Q: What does r²SCAN+rVV10 give for non-polar orthorhombic (Pbcn) HfO2 with N on 3.12% of the anion sites and compensating vacancies on 1.56% of the O sites (clamped to the polar phase's (001) plane at -2% biaxial strain, in its own lowest orientation, Hf32O61N2 cell) (remark: not checked against measurements)?
A: The minimum pseudocubic lattice parameter is 4.919 Å, the length of the middle pseudocubic axis is 5.123 Å and the maximum pseudocubic lattice parameter is 5.711 Å.

Q: What does HISS give for V_O close to an interface of Si(001)/SiO2/Al-doped HfO2 (0.5 Å into the amorphous SiO2 from interface 2, the first interface of SiO2 with HfO2) (remark: one site in one model; a metastable level in HSE06; includes a wider rearrangement of the stack; the same calculation in HSE06 missed its lab check)?
A: The trap energy E_T − E_V for the +2/+1 transition, referenced to the Si valence band is 0.83 eV.

Task: estimate the r²SCAN with a full core hole result for an O atom (neighbours Ga at 1.79 Å (which has 4 O), In at 2.00 Å (4 O); 2.5 Å from the defect) at an O vacancy (charge +2; the missing O was bonded to 4 Ga; nearest metals Ga at 2.2 Å, Ga at 2.3 Å, Ga at 3.1 Å, Ga at 3.1 Å and Ga at 3.1 Å) in amorphous oxide of In and Ga in the atomic ratio 1:5 (1 eV broadening, energy scale calibrated to ZnO's measured peak) (remark: such values missed their lab check; a learned potential made the glass; includes a lasting rearrangement of the glass).
Answer: O K-edge absorption threshold (taken at a cross-section of 0.25 Mb) 529.95 eV, normalized first moment of the O K-edge XAS spectrum over 528–548 eV 538.06 eV, O K-edge NEXAFS peak position (1st of 4) 530.5 eV, O K-edge photoabsorption peak location (no. 2 of 4) 532.7 eV, energy position of peak 3 of 4 in the O K-edge absorption spectrum 535.4 eV and position of the 4th of 4 absorption peaks at the O K edge 539.2 eV

Q: What does r²SCAN + T-matrix and Boltzmann transport give for Ba replacing Zn in ZnO (neutral, 1e20 defects/cm³) (remark: this method missed its lab check; the longest shear waves are probably too slow)?
A: The average phonon-defect scattering rate at 0.5 THz due to the mass difference only is 0.016 ns⁻¹ and the average phonon-defect scattering rate at 1 THz due to the mass difference only is 0.28 ns⁻¹.

Task: estimate the r²SCAN result for Ge on Y's site in cubic Y2O3 (Ia-3) (on the Y site with 6 O neighbours at a mean 2.28 Å, net spin 0 μB at charge +1 and 1 μB at charge 0) (remark: one charge is never the lowest (negative U); from an extrapolated curve; such values missed their lab check).
Answer: structural relaxation energy of the q = 0 state from the atomic positions of the q = +1 state 1.65 eV

Task: estimate the HSE06 on r²SCAN geometries result for an O atom (bonded to 1 In, 1 Ga and 2 Zn; 3.93 Å from the defect) at interstitial H (charge -1; as a hydroxyl; nearest metals Ga at 2.4 Å, Ga at 2.5 Å, In at 2.6 Å, In at 2.7 Å and Zn at 3.2 Å) in amorphous 3:1:2 indium-gallium-zinc oxide (remark: such values missed their lab check; a learned potential made the glass; it may ionize in a larger cell; metals trap two of the electrons, and in HSE06 such forms are almost never as stable as charge +1).
Answer: ¹⁷O C_Q -4.69 MHz

Q: What does r²SCAN give for the S–F complex (S_{C}–F_{i}) in 4H-SiC (4H polytype, charge +1, on the C site with 4 Si at 1.88 to 1.90 Å, atom: Si with 3 C at 1.87 to 1.88 Å, 1 F at 1.91 Å and 1 S at 2.25 Å, 1.9 Å from the defect)?
A: The ground-state q_Bader(Si) is 2.74 e and the Δq_Bader(Si) relative to the pristine bulk is 0.01 e.

Q: What does HSE06-D3(BJ)//r²SCAN+rVV10 give for the etch step (*O)3SiF + H2O(g) → (*O)2SiF(OH) + *OH (H2O breaking the Si-O back bond; biaxially strained by +4%) on α-cristobalite SiO2(101) with 4.9 single silanols per nm² (1.76 nm² cell) (remark: the reference surface relaxed to a lower form)?
A: The calculated band gap of the thin slab before the reaction step, including surface states is 7.54 eV, the position of the slab's highest filled level prior to reaction, with the vacuum level set to zero is -9.09 eV, the energy of the lowest unoccupied state of the initial slab, referenced to vacuum is -1.54 eV, the calculated gap between the highest occupied and lowest unoccupied levels of the thin slab at the TS, including surface states is 7.38 eV and the calculated electronic gap of the thin slab model with surface-bound products, counting surface states is 7.44 eV.

Task: estimate the r²SCAN+rVV10 with HSE06 band edges result for interstitial Si in zinc-blende CdTe (F-43m) (in the growth that favours it most, with chemical potentials relative to the elements of 0 eV for Si) (remark: a lower state may be missing; the guest may have taken a host atom's site; an unsure finite-size correction; not checked against measurements).
Answer: formation energy E_f of the defect with charge +4 for a Fermi level at the top of the valence band 1.16 eV

Task: estimate the r²SCAN+rVV10 result for a free-standing (101) film of 6 cation layers cut from tetragonal (P42/nmc) Hf0.5Zr0.5O2 (indexed on a 3.6 × 3.6 × 5.2 Å cell, Hf and Zr in alternate planes, bare, doped with 2 Sm for Hf and 1 O vacancy per 45 Å² cell, dopants in the middle layers) (remark: not checked against measurements; the doped film is only metastable; includes a rearrangement of a face).
Answer: Sm doping energy relative to bixbyite Sm2O3 as reactant and monoclinic HfO2 as product -0.188 eV per Sm and magnitude of the doping-induced change in the vacuum-level step 0.50 eV

Q: What does LAK on r²SCAN geometries give for an O atom (of a hydroxyl; neighbours Zn at 2.05 Å (which has 4 O), Zn at 2.15 Å (4 O), In at 2.30 Å (5 O); H at 0.970 Å; 0.97 Å from the defect) at interstitial H (charge -1; as a hydroxyl; nearest metals Zn at 2.6 Å, Zn at 2.7 Å, Ga at 2.7 Å, In at 2.8 Å and Ga at 2.9 Å) in amorphous 1:3:2 indium-gallium-zinc oxide (remark: such values missed their lab check; a learned potential made the glass; metals trap two of the electrons, and in HSE06 such forms are almost never as stable as charge +1)?
A: The ¹⁷O C_Q is -5.45 MHz and the η (EFG) is 0.39.

Task: estimate the PBE0-D3(BJ)//ωB97X-D3(BJ) result for the post-reactive complex in the gas-phase abstraction reaction of MoCl4 with GeH3 to give MoCl3 and GeH3Cl (quartet) (remark: not checked against measurements).
Answer: relative enthalpy ΔH at 298 K (isolated reactants taken as zero) -96.6 kJ mol⁻¹

Q: What does ωB97M-V/SMD//B3LYP-D4 give for NH3-mediated Ti–O bond scission in the TiO2 model cluster Ti(OH)3-OTi(OH)3 in water (3 further explicit waters, etchant at 1 mol/L, a path on which the metal first binds the new group) (remark: this method missed its lab check; B3LYP-D4 and ωB97M-V disagree, so the saddle may be misplaced; the metal has fewer neighbors than in many solids, so may react far more easily than its film; the metal may hold too few waters; ωB97M-V's barriers on metals are below measured ones; forms with a further bridge, which can be much lower, were left out)?
A: The Gibbs energy of activation at 25 °C taken as the largest increase from the reactants or any preceding minimum is 40.7 kJ mol⁻¹ and the per-bond log10 TST rate (rate in s⁻¹) for 1 M etchant at T = 25 °C is 5.7.

Task: estimate the DD-PBE0 on HSE06 geometries result for the Al–B complex (Al_{C}–B_{C}) in cubic diamond (C) (charge +1, spin 1/2, about Cs symmetry, nucleus: C with 4 C at 1.50 to 1.55 Å, 1.5 Å from the atom with the most spin) (remark: probably depends on the cell's size).
Answer: carbon-13 contact hyperfine coupling -7.38 MHz, ¹³C anisotropic hyperfine parameter b (A∥ = a + 2b) 2.40 MHz and N↑ − N↓ in the atom's Voronoi cell 0.011 electrons

Task: estimate the r²SCAN result for TiAl (P4/mmm) (L10 structure, in compression along [001], other stresses relaxed).
Answer: effective elastic modulus of the slowest sound wave at a compressive strain of 8% 31.5 GPa and effective elastic modulus of the slowest sound wave at a compressive strain of 10% 25.7 GPa

Q: What does PBEsol+SOC + Landauer transport give for Ru at the Σ9 (221)[1-10] symmetric tilt grain boundary in fcc Ir (substituting for Ir, 2.25 solute atoms per nm²) (remark: the same calculation in r2SCAN missed its lab check on pure metals' clean boundaries; may not be converged)?
A: The impurity-induced excess boundary resistance (resistance × area) is 0.021 fΩ m², the resistance–area product (RA) is 0.693 fΩ m², the R̄ is 56.5 % and the Landauer conductance per unit cross-sectional area is 0.8149 ×10¹⁵ S/m².

Q: What does ωB97M-V//ωB97X-D3(BJ) give for gaseous Cr(CO)5(OH2) (name: aquapentacarbonylchromium) (remark: not checked against measurements)?
A: The adiabatic electron affinity (AEA) with the anion as a loose complex of fragments is 1.45 eV and the anion vertical detachment energy (anion consists of loosely bound fragments) is 2.57 eV.

Q: What does LAK on r²SCAN geometries give for an O atom (bonded to 1 In, 1 Ga and 1 Zn at 1.82 to 2.03 Å) in amorphous In-Ga-Zn oxide (In:Ga:Zn = 1:3:6) (defect-free, quenched sample 7) (remark: such values missed their lab check; a learned potential made the glass)?
A: The ¹⁷O C_Q is 4.31 MHz.

Task: estimate the r²SCAN result for Bi on Ge's site next to Si on Ge's site in diamond-cubic Ge (Fd-3m) (at the measured lattice, charge +1).
Answer: average net Bader charge of 3 germanium atoms at a distance of 3.0 Å from the defect centre -0.08 e, average net Bader charge of 3 germanium atoms at a distance of 3.4 Å from the defect centre -0.01 e, average net Bader charge of 6 germanium atoms at a distance of 4.1 Å from the defect centre 0.01 e and average net Bader charge of 3 germanium atoms at a distance of 5.0 Å from the defect centre 0.00 e

Q: What does HSE06 give for Sn replacing Zn in ordered ZnSe0.25S0.75 (P-43m) (an ordered alloy) (remark: a charge may not be stable)?
A: The zero-phonon energy for hole capture at a centre of charge 0 is 1.55 eV, the structural relaxation energy after a defect of charge 0 captures a hole is 0.63 eV, the mean phonon energy of the q → q + 1 hole-capture transition with q = 0 is 28 meV, the Huang–Rhys factor (lower bound) for hole capture in the 0 charge state is 22.8, the classical hole capture barrier (q = 0) is 0.33 eV and the peak photon energy emitted if hole capture by the 0 charge state is radiative is 0.92 eV.

Q: What does PBEsol on HSE06 geometries give for the La–Ta complex (La_{Hf}–Ta_{Hf}) in o-HfO2 (Pca21) (charge +1, spin 1/2, about C1 symmetry, nucleus: Hf with 7 O at 2.02 to 2.24 Å, 2.09 Å from the atom with the most spin) (remark: a lower, rearranged state exists; the electron may be partly the host's own)?
A: The N↑ − N↓ in the atom's Voronoi cell is -0.008 electrons.

Q: What does HSE06 ΔSCF on r²SCAN+rVV10 geometries give for a C atom (bonded to 2 H, O and C; one of 4 alike) of intact adsorbed Hf(OEt)4 on Al2O3 (amorphous, 7.2 surface OH per nm²) (coverage 0.45 per nm²) (remark: its lab check passed, but had no case like this; one small patch, and a learned potential made the glass; the surface is metastable, as it has a lower form; a bond of the surface opens)?
A: The binding energy E_b of the carbon 1s level with respect to the vacuum level of the surface without adsorbates (calibrated to one measured line) is 290.88 eV.

Q: What does PBEsol ΔSCF on r²SCAN+rVV10 geometries give for an F atom (bonded to N; one of 3 alike) of intact adsorbed NF3 on clean anatase TiO2(101) surface (coverage 0.86 per nm²) (remark: not checked against measurements; at best metastable, as a reacted form is lower; less sure, as electrons probably drifted into a level that the hole pulls down)?
A: The F 1s core-level shift (CLS) from the line of F bound to N in gas-phase NF3 is -0.93 eV.

Task: estimate the r²SCAN result for the P–N complex (P_{N}–N_{i}) in GaN (charge 0, Cs symmetry, local vibrational mode: the 3rd highest of 4, shared by the defect's N and P, in a phonon gap) (remark: its lab check passed, but had no case like this).
Answer: vibrational frequency in the harmonic approximation 390 cm-1 and harmonic vibrational frequency with the defect's ¹⁴N replaced by ¹⁵N 384 cm-1